DFT results

1. MoO2Cl2 on the 2×1 Si(100) surface, each dimer half NH2- and half H-terminated, with the NH2 ends all on one side of the row, molecular adsorption, coverage 0.85 nm⁻²: r²SCAN+rVV10 (remark: at best metastable, as a reacted form is lower in r2SCAN+rVV10) distortion energy of the surface on adsorption 0.31 eV, adsorbate distortion energy 0.96 eV, adsorbate-surface interaction energy relative to the deformed fragments -2.50 eV, nonlocal correlation contribution to the adsorption energy (dispersion) -0.35 eV, ΔE_ZPE on adsorption 0.02 eV, highest adsorbate harmonic frequency 998 cm-1
2. F2 on trimethylsilylated α-cristobalite SiO2(101) (2.4 OSiMe3 and 2.4 OH per nm²), molecular adsorption, coverage 0.61 nm⁻²: r²SCAN+rVV10 (remark: one of several forms of this termination; at best metastable, as a reacted form is lower in r2SCAN+rVV10) distortion energy of the surface on adsorption 0.02 eV, adsorbate distortion energy 0.02 eV, adsorbate-surface interaction energy relative to the deformed fragments -0.30 eV, nonlocal correlation contribution to the adsorption energy (dispersion) -0.13 eV, ΔE_ZPE on adsorption 0.01 eV, highest adsorbate harmonic frequency 817 cm-1
3. NO adsorbed on fluorinated monoclinic HfO2(001), with 7.6 bridging F per nm², coverage 0.95 per nm², intact: r²SCAN+rVV10 (remark: one of several forms of this termination; the surface is metastable, as it has a lower form) distortion energy of the surface on adsorption 0.05 eV, adsorbate distortion energy 0.00 eV, adsorbate-surface interaction energy relative to the deformed fragments -0.67 eV, nonlocal correlation contribution to the adsorption energy (dispersion) -0.16 eV, ΔE_ZPE on adsorption 0.05 eV, highest adsorbate harmonic frequency 1960 cm-1
4. SiH2(NHtBu)2 adsorbed on amorphous Al2O3 with 7.2 OH per nm², coverage 0.45 per nm², intact: r²SCAN+rVV10 (remark: one small patch, and a learned potential made the glass; the surface is metastable, as it has a lower form) distortion energy of the surface on adsorption 0.16 eV, adsorbate distortion energy 0.24 eV, adsorbate-surface interaction energy relative to the deformed fragments -1.66 eV, nonlocal correlation contribution to the adsorption energy (dispersion) -0.49 eV